Task: estimate the r2SCAN + T-matrix and Boltzmann transport result for the point defect Al_Si in 3C-silicon carbide (F-43m, #216) (-1 charge state, 1 × 10²⁰ defects per cm³, excluding phonon scattering by free carriers) (remark: this method missed its lab check on dopants that give free carriers).
Answer: avg. phonon-defect scattering rate (ΔM only, f = 2 THz) 0.00010 ns⁻¹, avg. phonon-defect scattering rate (ΔM only, f = 3 THz) 0.00055 ns⁻¹, avg. phonon-defect scattering rate (ΔM only, f = 4 THz) 0.0019 ns⁻¹, avg. phonon-defect scattering rate (ΔM only, f = 6 THz) 0.013 ns⁻¹, avg. phonon-defect scattering rate (ΔM only, f = 8 THz) 0.075 ns⁻¹ and avg. phonon-defect scattering rate (ΔM only, f = 12 THz) 0.39 ns⁻¹